Crystal & Symmetry & Functional & Result \\
\hline
trigonal Ge$_2$PtS$_2$Te & P3m1 & LDA & calculated E$_{gap}$ 0.00 eV \\
Fe2CoPd3 & P2/m & r2SCAN & E$_f$ -0.09 eV/atom \\
tetragonal Cu$_2$P$_4$SiSn & I$\bar{4}$ & BEEF-vdW & N(E) within ~0.2 eV of E$_F$ 0.525 states/eV per atom \\
orthorhombic AlCoNiRh & Pmmm & HSE06 & calculated E$_{gap}$ 0.00 eV \\